First-principles data

| formula | system | functional | remark | result |
|---|---|---|---|---|
| reaction CH4* → CH3* + H* on Si-terminated tetragonal MoSi2(112) precovered with 6.5 CH3 per nm² | 1.24 nm² cell | RPBE//rev-vdW-DF2 | the surface itself rearranges; the layer has a lower arrangement that the search missed; may include a further rebuilding of the surface; the reactant is unbound in this method, so this means little | forward barrier E_a,fwd, referenced to the adsorbed reactant 2.56 eV |
| ring opening of adsorbed cyclo[CCHCHCHCH] to CHCHCHCHC* on Pt(111) | - | r2SCAN+rVV10//rev-vdW-DF2 | the same calculation in rev-vdW-DF2 missed its lab check | forward barrier E_a,fwd, referenced to the adsorbed reactant 1.33 eV |
| reaction Sc(Me-amd)(Cp)* → Sc(Me-amd)* + (Cp)* on Sc/Si-terminated ScSi(010) (axes c < a < b) | Me-amd: N,N'-dimethylacetamidinate | RPBE//rev-vdW-DF2 | - | forward barrier E_a,fwd, referenced to the adsorbed reactant 1.59 eV |
| TiCl₄* dissociation into TiCl₃* and Cl* on Al-terminated Al₃Ti(110) with 17.9 preadsorbed Ti atoms per nm² | 1.4 nm² cell | rev-vdW-DF2 | this method missed its lab check on clean surfaces' barriers; the surface itself rearranges; the program warned about an electronic state; it may split as it lands | forward barrier E_a,fwd, referenced to the adsorbed reactant 0.02 eV |
| chlorine transfer to the surface (TiCl₄* → TiCl₃* + Cl*) on Si-terminated C54-TiSi₂(111) with an initial H adatom density of 17.6 nm⁻² | 1.36 nm² cell | optB88-vdW//rev-vdW-DF2 | the same calculation in rev-vdW-DF2 missed its lab check on clean surfaces' barriers; the surface itself rearranges; the layer has a lower arrangement that the search missed; the barrier may be too high, as the path starts above the reactants' lowest state; the search may have missed a lower arrangement of the layer; may include a further rebuilding of the surface | forward barrier E_a,fwd, referenced to the adsorbed reactant 0.82 eV |
| elementary step SiIN(C(CH₃)(NCH₃))(CH₃)* → I* + SiN(C(CH₃)(NCH₃))(CH₃)* on Ni/Si-terminated NiSi(010), axis setting b < a < c | - | r2SCAN+rVV10//rev-vdW-DF2 | the same calculation in rev-vdW-DF2 missed its lab check | forward barrier E_a,fwd, referenced to the adsorbed reactant 0.03 eV |
| reaction NiCp(NO)* → Ni(NO)* + (Cp)* on Al/Ni-terminated NiAl(110) precovered with 3.0 (Cp) per nm² | 1.64 nm² cell | r2SCAN+rVV10//rev-vdW-DF2 | the same calculation in rev-vdW-DF2 missed its lab check on clean surfaces' barriers; a lower path may have been missed; only an estimate, as no saddle converged | forward barrier E_a,fwd, referenced to the adsorbed reactant 2.62 eV; TS energy vs. gas-phase reactant 0.67 eV |
| the reaction CH3CH(CH3)OH* → CH3C(CH3)OH* + H* on Rh(111) precovered with 3.0 CH2CHCH2 per nm² | 1.01 nm² cell | RPBE//rev-vdW-DF2 | the reactant is unbound in this method, so this means little | forward barrier E_a,fwd, referenced to the adsorbed reactant 1.75 eV |
| the reaction Mo((CH3)3CN)2(N(CH3)2)2* → Mo((CH3)3CN)2(N(CH3)2)* + N(CH3)2* on Mo(321) precovered with 9.0 NH per nm² | 1.67 nm² cell | r2SCAN+rVV10//rev-vdW-DF2 | the same calculation in rev-vdW-DF2 missed its lab check on clean surfaces' barriers; the layer rearranges into a higher form than its reference, and a lower one may exist; it may split as it lands; the search may have missed a lower arrangement of the layer | forward barrier E_a,fwd, referenced to the adsorbed reactant 0.38 eV |
| reaction Ru(EtCp)(dmpd)* → Ru(dmpd)* + (EtCp)* on Ru(10-15) precovered with 5.9 NH per nm² | 1.69 nm² cell, dmpd: 2,4-dimethylpentadienyl | RPBE//rev-vdW-DF2 | the layer rearranges into a higher form than its reference, and a lower one may exist; the barrier may be far too high, as the path may not begin at the reactant's lowest pose; the saddle has no imaginary mode on a rigid slab; the search may have missed a lower arrangement of the layer; the reactant is unbound in this method, so this means little | forward barrier E_a,fwd, referenced to the adsorbed reactant 1.12 eV |
| reaction [CH3][N]1[SiH]2[N]([CH3])[C]12[CH3]* → cyclo[C(CH3)N(CH3)SiHN(CH3)]* on Co(0001) | - | r2SCAN+rVV10//rev-vdW-DF2 | the same calculation in rev-vdW-DF2 missed its lab check; it probably has a faster way to split; an earlier saddle may be higher; further bonds break past the saddle | forward barrier E_a,fwd, referenced to the adsorbed reactant 0.68 eV; TS energy vs. gas-phase reactant -3.03 eV |
| reaction SiH3CH3* → CH3* + SiH3* on Si-terminated PtSi(011) (axes b < a < c) precovered with 4.4 PF3 per nm² | 1.58 nm² cell | RPBE//rev-vdW-DF2 | the layer rearranges into a lower form than its reference; counts from the reactant's rearranged layer; the search may have missed a lower arrangement of the layer; the reactant is unbound in this method, so this means little | forward barrier E_a,fwd, referenced to the adsorbed reactant 1.84 eV |
| reaction Hf(HN(CH3)2)CpN* → HfCpN* + HN(CH3)2* on Hf/N-terminated HfN(100) | - | optB88-vdW//rev-vdW-DF2 | the same calculation in rev-vdW-DF2 missed its lab check | forward barrier E_a,fwd, referenced to the adsorbed reactant 0.41 eV |
| decomposition of chemisorbed or physisorbed Si₂Cl₆ to surface-bound SiCl₂SiCl₃ and Cl on Co/Si-terminated CoSi₂(110) | - | optB88-vdW//rev-vdW-DF2 | the same calculation in rev-vdW-DF2 missed its lab check; DFT didn't follow the whole path | forward barrier E_a,fwd, referenced to the adsorbed reactant 0.42 eV; TS energy vs. gas-phase reactant -0.33 eV |
| the reaction Ir(C2H4)2(acac)* → Ir(CH3C(O)CC(CH3)O)(C2H4)2* + H* on Ir(111) precovered with 5.6 CO per nm² | 1.61 nm² cell, acac: acetylacetonate | rev-vdW-DF2 | this method missed its lab check on clean surfaces' barriers; the barrier may be too high, as the path starts above the reactants' lowest state | forward barrier E_a,fwd, referenced to the adsorbed reactant 0.92 eV; TS energy vs. gas-phase reactant -0.69 eV |
| CH₃OH* ⟶ CH₂OH* + H* on the Si-terminated ZrSi₂(021) surface (c < a < b) | - | rev-vdW-DF2 | this method missed its lab check | forward barrier E_a,fwd, referenced to the adsorbed reactant 1.43 eV; TS energy vs. gas-phase reactant 0.69 eV |